gamma-GeTe (Pnma); HSE06 with spin-orbit coupling where it matters, averaged at 300 K, over all directions; mean hole mass in HSE06 0.09 mₑ; vs measured: GeTe (R3m): hole mass 0.3 m_e (2e+20 carriers per cm³, density-of-states)
ZnAl$_{3}$ZrN$_{5}$ (No. 160); r²SCAN, harmonic; lowest optical phonon at Γ (negative if imaginary) by r2SCAN 95 cm⁻¹; highest phonon at Γ without the LO shift by r2SCAN 841 cm⁻¹; lowest phonon among the waves that double the cell (negative if imaginary) by r2SCAN 50 cm⁻¹; most imaginary phonon (negative, or 0 if there is none) by r2SCAN 0 cm⁻¹; top of the phonon spectrum by r2SCAN 869 cm⁻¹; mean phonon frequency by r2SCAN 449 cm⁻¹
ErNiO3 (P21/c); r²SCAN+U; shear modulus 92 GPa; Young's modulus 240 GPa
PrFeOS$_{2}$ (No. 57); DFT (r2SCAN); volume 18 Å³/atom
Ga$_{3}$OCl$_{5}$(011) slab (No. 2); r²SCAN+rVV10; surface energy 0.1 J/m2
Ba$_{4}$O$_{3}$ (No. 166); optB86b-vdW; formation energy -2.3 eV/atom
Mg$_{4}$Pd$_{3}$Cu (No. 229); DFT (r2SCAN); bulk modulus 96 GPa
barium cuprate (BaCuO$_{2}$) (No. 63); r²SCAN+U with independent particles and r²SCAN+U's gap; electronic permittivity by independent particles 5.57; absorption coefficient at 589 nm 43.85 per μm
CuBeSi$_{3}$As$_{5}$(10$\bar{2}$) slab (No. 1); DFT (r2SCAN) (remark: may be polar); surface energy 0.9 J/m2
Nb2V3Ge (P63/mmc); DFT (r2SCAN); volume 15 Å³/atom
Zn$_{2}$MnO$_{3}$ (No. 9); r²SCAN+U, at 0 K, by one route; spontaneous polarisation 81.5 μC/cm²
wurtzite AlSb (P63mc), (21-30) surface; DFT (r2SCAN); surface energy 0.6 J/m2
NaCaWReO$_{8}$ (No. 82); DFT (r2SCAN); net magnetic moment 0.0 μB/atom
scandium nickel borocarbide (ScNi$_{2}$B$_{2}$C) (No. 123), (111) surface, spin-unpolarized; DFT (r2SCAN); work function 4.5 eV
Sn$_{7}$Te$_{2}$Cl$_{10}$(1$\bar{2}$0) slab (No. 1); r²SCAN+rVV10; surface energy 0.3 J/m2
CuAgAsP3 (P21/c); hybrid DFT (HSE06); calculated least direct gap 1.12 eV